Calculated properties

Compound; System; Functional; Stockholder (Hirshfeld) charge on Li [e]; Stockholder (Hirshfeld) charge on Br [e]; Integrated spin density on the Li atom (Hirshfeld partitioning); Integrated spin density on the Br atom (Hirshfeld partitioning)
gaseous LiBr⁺; doublet, cation of: lithium bromide; ωB97X-D3(BJ); 0.75; 0.25; 0.02; 0.98